With DFT-LDA, we obtain for monoclinic CuLaS2 (P21/c, #14) a theoretical largest energy gap near the Fermi level of 1.079 eV and a theoretical E_gap (HOMO-LUMO) of 1.079 eV.